monoclinic LiSO3F (lithium fluorosulfonate) in C2/m, no. 12 by a fit to the RPA's screening (on r2SCAN's bands) → inverse screening radius 1.40 Å⁻¹
orthorhombic Pb(OH)2 (lead dihydroxide) in Fdd2, no. 43 by a fit to the RPA's screening (on r2SCAN's bands) → inverse screening radius 1.25 Å⁻¹
Li3AlP2 in I-42d by a fit to the RPA's screening (on r2SCAN's bands) → inverse screening radius 1.17 Å⁻¹
orthorhombic Cs2P3 in Fmmm, no. 69 by a fit to the RPA's screening (on r2SCAN's bands) → inverse screening radius 1.14 Å⁻¹
orthorhombic Na7Lu7Cd2O16 in P222, no. 16 by a fit to the RPA's screening (on r2SCAN's bands) → inverse screening radius 1.40 Å⁻¹
orthorhombic BaPbBr4 in Pmn21, no. 31 by a fit to the RPA's screening (on r2SCAN's bands) → inverse screening radius 1.20 Å⁻¹
γ-tellurium dioxide by a fit to the RPA's screening (on r2SCAN's bands) → inverse screening radius 1.29 Å⁻¹
Rb3BP2 in C2/c by a fit to the RPA's screening (on r2SCAN's bands) → inverse screening radius 1.13 Å⁻¹
monoclinic Cs2KP7 in Cm, no. 8 by a fit to the RPA's screening (on r2SCAN's bands) → inverse screening radius 1.14 Å⁻¹
orthorhombic Sr2NH2(NH2) in Imm2, no. 44 by a fit to the RPA's screening (on r2SCAN's bands) → inverse screening radius 1.22 Å⁻¹
monoclinic Sr2BN2(N3) in P2/m, no. 10 by a fit to the RPA's screening (on r2SCAN's bands) → inverse screening radius 1.30 Å⁻¹
trigonal BiMg2AlS5 in P3m1, no. 156 by a fit to the RPA's screening (on r2SCAN's bands) → inverse screening radius 1.22 Å⁻¹